Simulation summary

Crystal & System & Functional & Remark & Site-to-site variation (standard deviation) of ΔH$_f$ for the defect with charge -1 [eV] \\
\hline
substitutional Cl at the O site in amorphous InGaZnO$_4$ & Fermi level at the conduction band minimum, against ½Cl2 and ½O2 & r²SCAN & a learned potential made the glass; not checked against measurements; some of its traps are shallow in r2SCAN, and may ionise in a larger cell & 0.63 \\